formula  space group  case  functional  volume [Å³/atom]
ordered Mg₀.₈Zn₀.₂O  Immm  at 4 GPa  rigid-ion Morse (force field)  9.2
As1 Au2 Cs3 K1 P1  Pm  -  PBE0  35.1
Ba2N2H  C2/c  -2% biaxial strain in the (001) plane  HSE06  20.2
Al3 As1 P1 Sb1  Cm  -  HSE06  23.9